Computed values

Si(CH3)3(OCH(CH2N(CH3)2)(CH3)) adsorbed on Cu(111) by rev-vdW-DF2 → nearest-neighbour N_ads–Cu_surf distance 2.26 Å, maximum C-C bond length within the adsorbate 1.54 Å, length of the longest C-N bond within the adsorbed species 1.49 Å, r(C–O) within the adsorbate 1.42 Å, r(O–Si) within the adsorbate 1.67 Å, length of the longest Si-C bond within the adsorbed species 1.88 Å